Task: estimate the r2SCAN result for AlZr6O(11-20) (R-3) (12.5 Å thin film).
Answer: surface energy 2.0 J/m²

Q: What does PBEsol give for a neutral Ta vacancy (site 4 of 4) in Ta15Ru (Pm-3m) (32-atom cell)?
A: The density of states within about 0.4 eV of the Fermi level is 1.107 states/eV per atom.

Task: estimate the r2SCAN+SOC result for a Sc-on-Zr substitution in Zr3O (P6_322) (on 1 of 18 sublattice sites) (remark: doubtful: it includes the strain energy of another functional's geometry).
Answer: substitution energy -0.1 eV

Q: What does PBEsol give for AlCuSSe (Cc)?
A: The electron effective mass is 0.16 electron masses.

Task: estimate the CHGNet 0.3.0+D3(BJ) (machine-learned potential) result for VNbLu2O8 (C2).
Answer: bulk modulus 150 GPa

Task: estimate the r2SCAN result for Sn2Ti4CP (P-3m1).
Answer: lattice constant a 3.280 Å and lattice constant c 14.06 Å

Task: estimate the HSE06 result for the (100) surface of CuTa2O6 (P-1) (10.9 Å film) (remark: not the ground state).
Answer: electron affinity 4.0 eV

Q: What does PBEsol give for an ultrathin sheet of Ga4TeSeS2 (remark: doubtful)?
A: The electron affinity is 4.1 eV.

Task: estimate the r2SCAN result for VAuAg2S4 (I-42m).
Answer: lattice constant a 5.602 Å and lattice constant c 11.16 Å

Q: What does PBEsol give for a neutral Mg vacancy in Mg4HfSnO8 (F-43m) (28-atom cell)?
A: The net spin moment of the cell is 2 μB and the largest spin moment on one atom is 0.350 μB.

Task: estimate the r2SCAN result for the (001) surface of HfNb2Sb (Cmcm) (3.6 Å film).
Answer: density of states within about 0.2 eV of the Fermi level 1.142 states/eV per atom

Q: What does HSE06 give for Si13C (Imm2)?
A: The computed widest gap near the Fermi level is 0.466 eV and the computed gap between filled and empty levels is 0.466 eV.

Task: estimate the PBEsol result for CuAg3 (P4/nmm).
Answer: elastic constant C33 145.8 GPa, elastic constant C44 58.55 GPa, Poisson's ratio (Hill average) 0.366, longitudinal speed of sound in a polycrystal 4.117 km/s, transverse speed of sound in a polycrystal 1.890 km/s and elastic Debye temperature 255.2 K

Task: estimate the SOGGA result for a neutral In vacancy in indium monoarsenide (P4_2/mnm) (in the indium-rich limit, using a cell of 32 atoms) (remark: doubtful).
Answer: formation energy 3.2 eV

Q: What does r2SCAN give for a Se-on-Br substitution (next to 2 Be) in BeCsBr3 (Cmc2_1) (on 1 of 18 sublattice sites)?
A: The substitution energy is 2.2 eV.

Task: estimate the PET-OMat-S (machine-learned potential) result for Ni2Fe2Zr7HfAs4 (Cm).
Answer: formation energy -0.8 eV per atom

Task: estimate the LDA result for NiI3 (R-3).
Answer: magnetic moment 0.3 μB per atom

Task: estimate the HSE06 result for an As-on-P substitution in Cd3PI3 (Pm) (on 1 of 4 sublattice sites).
Answer: computed widest gap near the Fermi level 2.075 eV and computed gap between filled and empty levels 2.075 eV

Q: What does HSE06 give for Al2CuPd6(1 0 0) (Fmmm) (8.0 Å thin film) (remark: doubtful: it includes the strain energy of another functional's geometry)?
A: The surface energy is 1.5 J/m².

Q: What does r2SCAN give for InAuLa(0 0 1) (Pnma) (12.3 Å thin film)?
A: The mean distance to the nearest neighbour is 2.928 Å, the distance between the film's outermost nuclei is 11.03 Å and the shortest distance between two atoms is 2.850 Å.

Task: estimate the PBEsol result for a W-on-Hf substitution in tetragonal hafnium(IV) oxide (with 12.5% tungsten).
Answer: net spin moment of the cell 2 μB and largest spin moment on one atom 1.046 μB

Task: estimate the r2SCAN result for a neutral Se vacancy in Pt2RbSe3 (R-3m) (24-atom supercell).
Answer: mean outward shift of the defect site's first shell of neighbours -0.152 Å and largest shift of a host atom 0.474 Å

Task: estimate the PBEsol result for Sn4AuNi2 (C2/m).
Answer: volume 19 Å³ per atom

Q: What does HISS give for a Be-on-Al substitution in manganese aluminum (Pm-3m) (on 1 of 16 sublattice sites)?
A: The density of states within about 0.4 eV of the Fermi level is 0.258 states/eV per atom, the spin polarisation near the Fermi level is -49.70 %, the net spin moment of the cell is 60.64 μB and the largest spin moment on one atom is 4.083 μB.

Q: What does r2SCAN+rVV10 give for NiInO3(11-20) (R3c) (7.8 Å thin film)?
A: The magnetic moment is 0.2 μB per atom.

Task: estimate the HSE06 result for V8Ti2GeSi5 (P1).
Answer: density of states within about 0.4 eV of the Fermi level 0.560 states/eV per atom

Task: estimate the HSE06 result for a Na-on-Zr substitution in ZrCo2Si2 (I4/mmm) (on 1 of 5 sublattice sites).
Answer: density of states within about 0.4 eV of the Fermi level 0.276 states/eV per atom

Task: estimate the PBEsol result for GaInNAs (P3m1).
Answer: lowest optical phonon at the zone centre (negative if imaginary) 67.46 cm⁻¹

Task: estimate the PET-OMat-S (machine-learned potential) result for Zn3MgSe2Te2 (Cmm2).
Answer: volume 28 Å³ per atom

Q: What does HSE06 give for the (11-20) surface of BaMnWO6 (P312) (7.6 Å film)?
A: The magnetic moment is 0.3 μB per atom.

Q: What does PBEsol give for TlFe2Se2(1 0 0) (I4/mmm) (3.6 Å thin film)?
A: The density of states within about 0.2 eV of the Fermi level is 0.507 states/eV per atom, the spin polarisation near the Fermi level is 18.57 % and the largest spin moment on one atom is 2.576 μB.

Task: estimate the PBEsol result for AuSr2Sb(1 1 0) (Fm-3m) (5.5 Å thin film).
Answer: electron affinity 2.8 eV